Computed values

trigonal C6N6Na2Pt (space group P-31m) was studied in SevenNet-l3i5+D3(BJ) (machine-learned potential), where its Hill shear modulus equals 9.31 GPa, its polycrystalline Young's modulus (Hill) equals 24.15 GPa, its elastic tensor component C11 equals 26.81 GPa, its elastic tensor component C12 equals 15.40 GPa, its elastic tensor component C13 equals 16.07 GPa and its elastic tensor component C33 equals 30.39 GPa.
Within DFT-r2SCAN, the neutral point defect Vac_B (next to 4 P) in monoclinic AlAsB3P3 (space group Pm) (32-atom cell) is found to have an average outward displacement of the defect's nearest neighbors of -0.010 angstrom and a largest atomic shift in the host crystal of 0.452 angstrom.
Within DFT-PBEsol, a (11-20) slab of hexagonal Ru2CoCu intermetallic (space group P-6m2) (5.2 Å film) is found to have a surface energy of 2.94 J/m2.
Within r2SCAN+SOC, a (010) slab of orthorhombic HfPd6Zn5 intermetallic (space group Cmmm) (6.0 Å film) is found to have a computed electronic band gap of 0.00 eV.
tetragonal Ti4TaRu3Al2 intermetallic (space group P4mm) was studied in DFT-HSE06, where its mean density of states in a window of roughly ±0.2 eV centred on EF equals 0.729 states/eV per atom.
Bi substituting for S in Ag3AsS4 (space group I-42m) (1 in 32) was studied in SCAN+rVV10, where its computed E_gap (HOMO-LUMO) equals 0.059 eV.
Within HISS, a (110) slab of orthorhombic MgZn2Te3 (magnesium zinc telluride) (space group Cmc21) (12.8 Å film) is found to have a computed electronic band gap of 3.24 eV.
Within DFT-HSE06, tetragonal AgCd2AlSe4 (silver cadmium aluminum selenide) (space group I-42m) is found to have a computed width of the largest electronic gap close to EF of 1.823 eV and a computed E_gap (HOMO-LUMO) of 1.823 eV.
Within MS0, monoclinic Cu2SSe3V (space group Cm) (remark: doubtful: it includes the strain energy of another functional's geometry) is found to have a formation energy referenced to the P-42m phases of Cu2VS4 and Cu2VSe4 of -1.988 meV per atom.
Within DFT-HSE06, the (11-20) surface of RuCo2Ni (space group R3m) (6.3 Å film) (remark: doubtful: the run may have ended in a false, metastable or unconverged electronic or spin state) is found to have a mean density of states in a window of roughly ±0.2 eV centred on EF of 0.272 states/eV per atom, a spin polarization ratio near the Fermi energy of -16.36 % and a max. atomic spin moment ms of 2.241 μ_B.
Within DFT-PBEsol, the (110) surface of UAs (space group Pm-3m) (7.3 Å film) is found to have a surface energy of 1.19 J/m2.
tetragonal Ta4NiP (tantalum nickel phosphide) (space group P4/mcc) was studied in HSEsol, where its mean density of states in a window of roughly ±0.4 eV centred on EF equals 0.503 states/eV per atom.
The (11-20) surface of CsLuTe2 (space group P63/mmc) (11.0 Å film) was studied in MS1, where its electron affinity χ equals 2.29 eV.
Within N12, UReB4 (space group Cmmm) (remark: doubtful: it includes the strain energy of another functional's geometry) is found to have an enthalpy of formation of -0.71 eV/atom.
The neutral point defect Vac_La (site 1 of 5) in tetragonal MgLa14Bi intermetallic (space group P4/mmm) (32-atom cell, from the pure elements) was studied in DFT-PBEsol (remark: doubtful), where its E_f equals 1.42 eV.
Within PET-MAD-S 1.6 (machine-learned potential), tetragonal PdAu4Ag4 intermetallic (space group I4/mmm) is found to have a bulk elastic modulus of 109 GPa.